Formula; Space group; Functional; Remark; Mixing energy relative to SnHgS2 and SnPbS2 in the P-3m1 structure [meV per atom]
Sn3Hg2PbS6; P-31m; LDA (VWN); doubtful: it includes the strain energy of another functional's geometry; 14.63
Sn3HgPb2S6; #162; HISS+SOC; doubtful: the cell and its end members may not have kept one structure; 67.59